Calculated properties

* a-InGaZnO4 obtained at a quenching rate of 3 K ps⁻¹, O atom (bonded to 1 In, 1 Ga and 1 Zn; 3.89 Å from the defect) at an O vacancy holding one H (charge +1; as H on metal; the missing O was bonded to 2 Ga and 1 Zn; nearest metals Ga at 1.7 Å, Zn at 1.8 Å, Ga at 2.1 Å, Zn at 3.6 Å and In at 3.6 Å): HSE06 on r2SCAN geometries (remark: such values missed their lab check; a learned potential made the glass; includes a lasting rearrangement of the glass) C_Q (e²qQ/h) of ¹⁷O 5.13 MHz